First-principles data

tetragonal NbV5In2 (P-4m2), (112) face by r²SCAN => work function 4.06 eV
orthorhombic FeCoB (Fmmm), (311) face by GGA-PBEsol => work function 5.06 eV
orthorhombic Ir4As3 (Pnma), (011) face by r²SCAN => work function 5.06 eV
Mn2NbSi (Fm-3m), (110) surface by r2SCAN+rVV10 => work function 4.71 eV
orthorhombic NiPtTaTe2 (Pnma), (001) face, ISPIN = 1 by r2SCAN+rVV10 => work function 4.40 eV
Nb3Al (P42/n), (101) surface by r²SCAN => work function 4.30 eV
orthorhombic SmGdCrNiSi4 (Pmmn), (011) face by r²SCAN => work function 3.40 eV
Cr3GaC (Cmcm), (130) surface by r²SCAN => work function 4.60 eV
tetragonal TaNb4Ni4P4 (I4/m), (521) face, ISPIN = 1 by r²SCAN => work function 4.23 eV
rhombohedral NbCr4C3 (R-3m), (10-14) face by r²SCAN => work function 3.97 eV
rhombohedral Fe6ZnAlC2 (R-3m), (11-20) face by r²SCAN => work function 4.39 eV
trigonal Ni2Pd2Au (P-3m1), (0001) face by r²SCAN => work function 4.61 eV
orthorhombic MnRhB (Pnma), (210) face by r²SCAN => work function 4.71 eV
Cr5S8 (C2/m), (11-1) surface by r²SCAN => work function 5.65 eV
Sc2Fe3Si (P63/mmc), (10-10) surface by GGA-PBEsol => work function 3.54 eV
orthorhombic ZrTaCo2 (Cmcm), (010) face by GGA-PBEsol => work function 3.57 eV
La3Rh2Sb3 (R-3m), (01-15) surface by r²SCAN => work function 3.03 eV
cubic MnFe2 (Fd-3m), (210) face by r²SCAN => work function 3.94 eV
tetragonal Y2Rh3AuZn2 (P4/mmm), (112) face by r2SCAN+rVV10 => work function 3.34 eV
tetragonal CoMnN2 (I-42d), (102) face by r²SCAN => work function 4.59 eV
hexagonal CaNi2 (P6/mmm), (10-11) face, ISPIN = 1 by r²SCAN => work function 3.90 eV
orthorhombic ScNi2Pd4 (Pmma), (001) face by r²SCAN => work function 4.71 eV
hexagonal Ti2GaB2 (P-6m2), (11-20) face by r²SCAN => work function 3.73 eV
YThCrCoSi4 (Pmmn), (112) surface by r²SCAN => work function 4.16 eV
orthorhombic VCrGaN (Pnma), (001) face by r²SCAN => work function 4.10 eV
VW4Si3 (I4/mcm), (110) surface by r²SCAN => work function 4.81 eV
rhombohedral In2Sb2S (R-3m), (11-23) face by r2SCAN+rVV10 => work function 4.96 eV
tetragonal V3Te2 (I4/mmm), (001) face by r2SCAN+rVV10 => work function 4.04 eV
tetragonal FeN (P42/mmc), (101) face by r²SCAN => work function 5.34 eV
InSn3Sb (Imma), (105) surface by r2SCAN+rVV10 => work function 4.29 eV
CaNi4Si4 (I4/m), (001) surface, no spin by r²SCAN => work function 4.69 eV
tetragonal MoCr2Mn2 (I4/mmm), (215) face by r2SCAN+rVV10 => work function 4.06 eV